Simulation summary

compound & case & method & remark & binding energy of occupied level 10 (counted from the highest, with levels of like energy grouped) [eV] & binding energy of occupied level 11 (counted from the highest, with levels of like energy grouped) [eV] & binding energy of occupied level 12 (counted from the highest, with levels of like energy grouped) [eV] & binding energy of occupied level 13 (counted from the highest, with levels of like energy grouped) [eV] \\
\hline
gaseous BCl3(OH2) & name: aquatrichloroboron & G0W0@ωB97X-D3(BJ)//ωB97X-D3(BJ) & not checked against measurements & 22.0 & 24.9 & 26.1 & 35.8 \\